First-principles data

PBEsol run on Ca2FeN2 [C2/m] (remark: not the ground state) finished: volume = 14.7 Å³ per atom
r2SCAN run on IrCoRhAl4 [Amm2] finished: volume = 14.1 Å³ per atom